crystal & space group & method & remark & density of states within about 0.4 eV of the Fermi energy [states/eV per atom] \\
\hline
In$_{4}$Sn$_{4}$Bi$_{3}$Sb (indium tin bismuth antimonide) & P$\bar{4}$3m, No. 215 & rMS-RPBEl & doubtful & 0.318 \\